First-principles data

Formula; Symmetry; Functional; D(EF) [per eV per atom]
CoGeIr; Pnma; r2SCAN; 0.49
CGe3La5; P6_3/mcm; r2SCAN; 0.96
Cu5GaPt6; Immm; r2SCAN; 0.41
La6Sn2Zn; P-62m; r2SCAN; 0.73
CuLa2Rh4Sn3; P-4m2; r2SCAN; 0.51
Ag6Cl12Ni; R-3; r²SCAN+U+rVV10; 0.45
AuNiSn4Sr2; Amm2; r2SCAN; 0.37
SiSn2Ta5; I4/mcm; r2SCAN; 0.43
FeNNi2Zn; P4/mmm; r2SCAN; 0.37
AuNpO8Pb2; C2/m; r2SCAN; 0.16
BaInPt; P2_13; r2SCAN; 0.52
MnNiPdS4; Imma; r2SCAN; 0.39
ScTlPo2; R-3m; r²SCAN+rVV10; 0.016
Pr2Pt3Si5; Ibam; r2SCAN; 0.22
Ba2PdRuO6; I4/m; r2SCAN; 0.32
Co4GaY; P6/mmm; r2SCAN; 0.69
LaSe4Sr2Y; P2/m; r²SCAN+rVV10; 0.40
Au5BrRb8; I-4; r2SCAN; 0.67
FeMn2; I4/mmm; r2SCAN; 0.72
Y2NiIrGa4; Amm2; r2SCAN; 0.47
AlCr5Mn6; Cmmm; r2SCAN; 0.60
CaSe4Sn3; Cmmm; r²SCAN+rVV10; 0.003
BaPdSi; P2_13; r2SCAN; 0.22
AuGe3La2Pt4; P-4m2; r2SCAN; 0.45